Calculated properties

Formula & Space group & Theory & ΔEf [eV per atom] \\
\hline
Dy1 In4 Pt4 & P6_3/mmc & r2SCAN & -0.8 \\
C8H4B2S6 & P2_1/c & r2SCAN+rVV10 & 0.0 \\
Sc4Ru7Ge6 & Im-3m & r2SCAN & -0.7 \\
Co1 Mn6 Ru1 & Cmmm & r2SCAN & -0.1 \\
La3Ti2O4N3 & Immm & r2SCAN & -2.8 \\
Ti4Ni2N & Fd-3m & r2SCAN & -0.9 \\
Sr2MgCu2Zn & Ibam & r2SCAN & -0.1 \\
Li2ZrBr6 & P-31m & r2SCAN+rVV10 & -1.7 \\